{"compound": "a 4-atom Mg cluster on monolayer MoTe2", "system": "lowest form found, unreacted with the surface", "method": "DFT-PBEsol", "remark": "the same calculation in r2SCAN+rVV10 missed its lab check; the program warned about an electronic state", "energy required to detach a single atom from the cluster onto the bare surface as an isolated adatom [eV]": 0.48}
{"compound": "4H-SiC", "system": "Ti_Si-O_C associate, 4H polytype, charge +1, spin 1/2, on the hexagonal site of C and the quasi-cubic site of Si, about Cs symmetry, nucleus: Si with 4 C at 1.85 to 1.91 Å, 3.23 Å from the atom with the most spin, mean of 2 alike", "method": "DFT-HSE06", "N↑ − N↓ in the atom's Voronoi cell [electrons]": 0.006, "net s-electron spin within the atom's projector augmented-wave sphere [electrons]": 0.001, "site-projected net spin of p character (PAW sphere) [electrons]": 0.001}